DFT results

compound & symmetry & system & measured & method & result \\
\hline
Ga2C & C2, #5 & - & - & r²SCAN+rVV10 & density 5.41 g/cm³; energy above competing phases 30 meV/atom; cohesive energy 4.56 eV/atom; states at Fermi level 0.12 per eV per atom \\
Sr3Au2O4 & P-1, #2 & - & - & DFT (r2SCAN) & density 6.71 g/cm³; energy above competing phases 202 meV/atom; cohesive energy 4.52 eV/atom \\
Nb2MoTe4 & P4/m, #83 & - & - & r²SCAN+rVV10 & density 5.85 g/cm³; energy above competing phases 136 meV/atom; cohesive energy 4.56 eV/atom; states at Fermi level 0.38 per eV per atom \\
Ti5Cu8Ga3 & Pm-3m, #221 & - & - & DFT (r2SCAN) & density 7.31 g/cm³; cohesive energy 4.14 eV/atom; states at Fermi level 0.481 per eV per atom \\
LaAu & Pnma & no spin & - & DFT (r2SCAN) & density 10.10 g/cm³; cohesive energy 4.57 eV/atom; states at Fermi level 0.717 per eV per atom \\
Ca3Ga3As4 & P2/m & - & - & DFT (r2SCAN) & density 4.39 g/cm³; energy above competing phases 21 meV/atom; cohesive energy 3.56 eV/atom \\
ZrTi2Fe2Rh3Sn3 & P3m1, #156 & - & - & DFT (r2SCAN) & density 8.69 g/cm³; energy above competing phases 55 meV/atom; cohesive energy 5.15 eV/atom; states at Fermi level 0.54 per eV per atom \\
La2NiInO6 & P21/m & - & - & r²SCAN+U & density 7.09 g/cm³; energy above competing phases 64 meV/atom \\
Hf2SnO2 & I4/mmm, #139 & - & - & DFT (r2SCAN) & density 10.87 g/cm³; energy above competing phases 151 meV/atom; cohesive energy 6.62 eV/atom; states at Fermi level 0.35 per eV per atom \\
Cr3In & Immm, #71 & - & - & DFT (r2SCAN) & density 7.03 g/cm³; cohesive energy 3.08 eV/atom; states at Fermi level 0.238 per eV per atom \\
V2NiCu & P21/m & - & - & DFT (r2SCAN) & density 7.72 g/cm³; energy above competing phases 23 meV/atom; cohesive energy 4.59 eV/atom; states at Fermi level 0.70 per eV per atom \\
Cd2Sc2O5 & C2/m, #12 & - & - & r²SCAN+rVV10 & density 5.64 g/cm³; energy above competing phases 44 meV/atom; cohesive energy 5.53 eV/atom \\
BaPt2O5 & P-3m1, #164 & - & - & DFT (r2SCAN) & density 8.91 g/cm³; energy above competing phases 57 meV/atom; cohesive energy 4.71 eV/atom \\
B2O3 & Fdd2 & - & B2O3 (amorphous): density = 1.8 g/cm³ (ambient conditions); B2O3 (phase not stated): cohesive energy = 3145.7 kJ/mol, or 6.5206 eV per atom (298.15 K, enthalpy of atomisation at 298 K) & r²SCAN+rVV10 & density 1.82 g/cm³; energy above competing phases 52 meV/atom; cohesive energy 6.76 eV/atom \\
Th2HfZr3Se6S6 & P1, #1 & - & - & rev-vdW-DF2 & density 5.86 g/cm³; energy above competing phases 90 meV/atom \\
Ba2AgSbO5 & Cmcm, #63 & - & - & DFT (r2SCAN) & density 6.78 g/cm³; cohesive energy 4.71 eV/atom \\
YBiCo2Se5 & P2_1/m, #11 & - & - & r²SCAN+rVV10 & density 5.77 g/cm³; energy above competing phases 86 meV/atom; cohesive energy 4.16 eV/atom \\
Ni2HfO4 & P41 & - & - & r²SCAN+U & density 7.43 g/cm³; energy above competing phases 145 meV/atom \\
Be4Ge5Sb6Te & F-43m & - & - & DFT (r2SCAN) & density 5.28 g/cm³; energy above competing phases 11 meV/atom; cohesive energy 3.31 eV/atom; states at Fermi level 0.01 per eV per atom \\
TlPd2TiO5 & P-3m1, #164 & - & - & DFT (r2SCAN) & density 6.15 g/cm³; energy above competing phases 175 meV/atom; cohesive energy 4.67 eV/atom; states at Fermi level 0.25 per eV per atom \\
CrB2 & P6_3/mmc, #194 & - & CrB2 (P6/mmm): density = 5.2 g/cm³ & DFT (r2SCAN) & density 5.07 g/cm³; energy above competing phases 173 meV/atom; cohesive energy 5.47 eV/atom; states at Fermi level 0.16 per eV per atom \\
Sr2B & P6_3/mmc, #194 & - & - & DFT (r2SCAN) & density 2.68 g/cm³; cohesive energy 3.29 eV/atom; states at Fermi level 0.80 per eV per atom \\
MgFeSiO4 & Pnma, #62 & - & - & r²SCAN+U & density 3.81 g/cm³; energy above competing phases 0 meV/atom \\
SrCaSn4 & P-3m1, #164 & - & - & DFT (r2SCAN) & density 5.25 g/cm³; energy above competing phases 39 meV/atom; cohesive energy 3.36 eV/atom; states at Fermi level 0.10 per eV per atom \\
InTaO & P2_1/m, #11 & - & - & DFT (r2SCAN) & density 9.84 g/cm³; cohesive energy 5.82 eV/atom; states at Fermi level 0.34 per eV per atom \\
TiMn2 & P63/mmc & - & - & DFT (r2SCAN) & density 6.16 g/cm³; energy above competing phases -46 meV/atom; cohesive energy 3.85 eV/atom; states at Fermi level 0.56 per eV per atom \\
Bi3InTe6 & C2/m & - & - & r²SCAN+rVV10 & density 6.95 g/cm³; energy above competing phases 19 meV/atom; cohesive energy 2.82 eV/atom \\
Nb5Ru4B & I4/mmm, #139 & - & - & DFT (r2SCAN) & density 9.54 g/cm³; energy above competing phases 105 meV/atom; cohesive energy 6.67 eV/atom; states at Fermi level 0.57 per eV per atom \\
AgGa2ZrO6 & P2/m, #10 & - & - & DFT (r2SCAN) & density 4.68 g/cm³; energy above competing phases 150 meV/atom; cohesive energy 5.19 eV/atom \\
Zn5N3 & P-3m1 & - & - & DFT (r2SCAN) & density 5.80 g/cm³; energy above competing phases 25 meV/atom; cohesive energy 2.72 eV/atom; states at Fermi level 0.05 per eV per atom \\
Bi2ZnZrO6 & Cc & - & - & r²SCAN+rVV10 & density 7.48 g/cm³; energy above competing phases 93 meV/atom; cohesive energy 5.04 eV/atom \\
Cs2C2 & P-62m, #189 & - & - & DFT (r2SCAN) & density 3.77 g/cm³; energy above competing phases 237 meV/atom; cohesive energy 3.96 eV/atom \\